Within DFT (r2SCAN), Au2HfGa (I4/mmm) is found to have an average net Bader charge per Au atom of -0.97 e, an average net Bader charge per Hf atom of 1.81 e and an average net Bader charge per Ga atom of 0.13 e.
Within DFT (r2SCAN), hexagonal La3HfP5 (P6_3/mcm, No. 193) is found to have an average net Bader charge per La atom of 1.67 e, an average net Bader charge per Hf atom of 1.74 e and an average net Bader charge per P atom of -1.35 e.
orthorhombic Ti3MoIr2 (Cmmm, No. 65) was studied in DFT (r2SCAN), where its average net Bader charge per Ti atom equals 1.42 e, its average net Bader charge per Mo atom equals -0.72 e and its average net Bader charge per Ir atom equals -1.77 e.
Within r2SCAN+rVV10, monoclinic KMgCrSe3 (P2_1/m, No. 11) is found to have an average net Bader charge per K atom of 0.82 e, an average net Bader charge per Mg atom of 1.63 e, an average net Bader charge per Cr atom of 1.24 e and an average net Bader charge per Se atom of -1.23 e.